First-principles data

DFT-PBEsol run on PdSe [P42/m] finished: electronic DOS in a window of about ±0.4 eV centered on the Fermi energy = 0.362 states/eV per atom
r²SCAN+rVV10 run on VAu6Ag [#123], neutral Au-on-vanadium antisite, 32-atom cell finished: electronic DOS in a window of about ±0.4 eV centered on the Fermi energy = 0.474 states/eV per atom, spin polarization near the Fermi level = 7.54 %, total spin magnetic moment of the cell = 3.378 μ_B, max. atomic spin moment m_s = 2.707 μ_B
DFT (r2SCAN) run on Ca2Rh4InGa3 [#21], substitutional La on the Ca site, 1 in 6 finished: electronic DOS in a window of about ±0.4 eV centered on the Fermi energy = 0.404 states/eV per atom
mBEEF run on Ta3Pd [#223] (remark: doubtful: the average over energy may be far from the value at the Fermi level itself, and can even change the other way) finished: electronic DOS in a window of about ±0.4 eV centered on the Fermi energy = 0.949 states/eV per atom
DFT (LDA) run on IrRh2CoO8 [#65], neutral interstitial N atom, 24-atom cell finished: electronic DOS in a window of about ±0.4 eV centered on the Fermi energy = 0.518 states/eV per atom
r²SCAN-L run on Hf7PdN8 [#8], far pair (remark: doubtful: a label or description may not fit the structure that was computed) finished: electronic DOS in a window of about ±0.4 eV centered on the Fermi energy = 0.230 states/eV per atom
rVV10 run on ThBrCl [#11], substitutional S on the Br site, 1 in 8 finished: electronic DOS in a window of about ±0.4 eV centered on the Fermi energy = 0.531 states/eV per atom
DFT-PBEsol run on AlB2-type TiB2 [P6/mmm] finished: electronic DOS in a window of about ±0.4 eV centered on the Fermi energy = 0.137 states/eV per atom
HSEsol run on LaZnGa3 [#2], neutral Zn-site vacancy, 30-atom cell finished: electronic DOS in a window of about ±0.4 eV centered on the Fermi energy = 0.254 states/eV per atom
DFT (r2SCAN) run on Ti3NbC2N2 [Pm], Ta substituting for Nb (next to 4 C and 2 N), 1 in 4 finished: electronic DOS in a window of about ±0.4 eV centered on the Fermi energy = 0.346 states/eV per atom
DFT (r2SCAN) run on SnSi3C [#44], substitutional Ga on the C site (next to 4 Sn), 1 in 10 finished: electronic DOS in a window of about ±0.4 eV centered on the Fermi energy = 0.073 states/eV per atom
DFT (r2SCAN) run on TiCuSb [#139], neutral native Cu interstitial, 30-atom cell finished: electronic DOS in a window of about ±0.4 eV centered on the Fermi energy = 0.606 states/eV per atom
DFT (r2SCAN) run on Co2Pt3NiAu2 [#2] finished: electronic DOS in a window of about ±0.4 eV centered on the Fermi energy = 0.686 states/eV per atom, spin polarization near the Fermi level = -52.02 %, max. atomic spin moment m_s = 2.150 μ_B
hybrid DFT (HSE06) run on Mg3Si2 [#96] finished: electronic DOS in a window of about ±0.4 eV centered on the Fermi energy = 0.232 states/eV per atom
DFT (r2SCAN) run on L21 MnCo2Sn, substitutional Pb on the Sn site, 1 in 8 finished: electronic DOS in a window of about ±0.4 eV centered on the Fermi energy = 0.571 states/eV per atom, spin polarization near the Fermi level = -5.16 %, total spin magnetic moment of the cell = 41.97 μ_B, max. atomic spin moment m_s = 3.499 μ_B
DFT-PBEsol run on NbRh2Al3 [#123], substitutional Sn on the Al site (8-fold site), 1 in 12 finished: electronic DOS in a window of about ±0.4 eV centered on the Fermi energy = 0.458 states/eV per atom
DFT-PBEsol run on TiTa5Al2C4 [P3m1], Nb substituting for Ti, 1 in 4 finished: electronic DOS in a window of about ±0.4 eV centered on the Fermi energy = 0.274 states/eV per atom
TM run on Ti3Ta2Ge3 [#193] finished: electronic DOS in a window of about ±0.4 eV centered on the Fermi energy = 0.710 states/eV per atom
r²SCAN+rVV10 run on NbW3Se5Te3 [#8] finished: electronic DOS in a window of about ±0.4 eV centered on the Fermi energy = 0.408 states/eV per atom
OFR2 run on fluorite-type PtSn2, substitutional Al on the Sn site, 1 in 16 finished: electronic DOS in a window of about ±0.4 eV centered on the Fermi energy = 0.337 states/eV per atom
DFT (r2SCAN) run on Hf2ZrTaFe8 [#156], substitutional Y on the Hf site (next to 12 Fe, 3 Hf and 1 Ta), 25% Y finished: electronic DOS in a window of about ±0.4 eV centered on the Fermi energy = 0.583 states/eV per atom, spin polarization near the Fermi level = 6.13 %, total spin magnetic moment of the cell = 30.07 μ_B, max. atomic spin moment m_s = 2.596 μ_B
HSEsol run on A15 Ta3Sn finished: electronic DOS in a window of about ±0.4 eV centered on the Fermi energy = 0.752 states/eV per atom
hybrid DFT (HSE06) run on ScHfGa6 [#123] finished: electronic DOS in a window of about ±0.4 eV centered on the Fermi energy = 0.276 states/eV per atom
hybrid DFT (HSE06) run on Ca4Ag2ZnGa [#166] finished: electronic DOS in a window of about ±0.4 eV centered on the Fermi energy = 0.514 states/eV per atom